Computed values

Ta diffusion along the Σ13 (31-40)[0001] symmetric tilt grain boundary in hcp Ru was studied in r2SCAN (remark: this method missed its lab check), where its relative stability of substitutional Ta (energy above the lowest-energy Ta state there) equals 0.00 eV, its substitutional tantalum–ruthenium vacancy pair energy relative to the most stable tantalum state there equals 1.48 eV and its relative energy of the Ta interstitial or interstitialcy, referenced to the most stable Ta state there equals 2.12 eV.